Compound	Symmetry	System	Theory	Remark	Work function φ [eV]	experiment
AlCo2Ir	Immm	(010)-oriented surface, thickness t = 4.1 Å	DFT (PBEsol)	-	4.88	-
3R-NbS2	R3m	sheet, 2 layers	PBE+D3(BJ)	-	6.09	-
SbNbS4	P2/m	sheet, 1 layer	DFT (PBE)	doubtful	5.65	-
AlGa2Ta	-	(100)-oriented film, with a thickness of about 8 Å	MS2	-	4.49	-
Ag	Fm-3m	(111) surface, 14.0 Å film	DFT (r2SCAN)	-	4.41	work function = 4.46 eV (single crystal, (111) face)
WGeSi	I4mm	(100)-oriented surface, thickness t = 8.1 Å	DFT (PBE)	-	4.83	-
costibite CoSbS	Pmn21	(100)-oriented surface, thickness t = 5.4 Å	DFT (r2SCAN)	doubtful	4.69	-
Co2MoB4	-	(001)-oriented film, about 12 Å thick, with manganese in place of the outermost cobalt	DFT (LDA)	doubtful	5.00	-
MoWGe2	-	(10-10)-oriented film, about 8 Å thick, with phosphorus in place of the outermost germanium	DFT (LDA)	-	4.91	-
NaCl-type CrTe	-	(001)-oriented surface, thickness t = 8.6 Å	DFT (PBE)	-	3.88	-
MoC	-	(10-10)-oriented film, about 10 Å thick, with phosphorus in place of the outermost carbon	DFT (LDA)	-	5.28	-
AuZr2	I4/mmm	(100)-oriented surface, thickness t = 5.0 Å	r2SCAN+rVV10	-	3.70	-
NiAs-type ZrTe	-	(11-20)-oriented surface, thickness t = 3.7 Å	DFT (PBE)	-	3.83	-
IrRhO4	Cmmm	(100)-oriented surface, thickness t = 12.8 Å	DFT (PBE)	-	6.37	-
WGe	P213	(001) surface, 12.5 Å film	DFT (PBE)	-	4.35	-
NbAs2	C2/m	(100)-oriented surface, thickness t = 16.3 Å	DFT (PBEsol)	-	4.71	-